Computed values

HISS gives a Ga vacancy with added 3 H near the interface of pseudomorphic Al0.25Ga0.75N on GaN(0001) (4.2 Å into the Al0.25Ga0.75N from interface 1, the Ga face, (0001), of GaN against Al0.25Ga0.75N) (remark: one site in one model; a broken-symmetry spin state; not checked against measurements) a binding energy (positive if bound) relative to 3 free H atoms (charge +1 before and after) of 14.04 eV.